DFT results

When Na2SiP2 (No. 72) is calculated with r2SCAN, the average electron effective mass is 0.65 m_0.
We ran HSE06 on CsAg2Cl2I (P21/m) and found that its average electron effective mass is 0.45 m_0.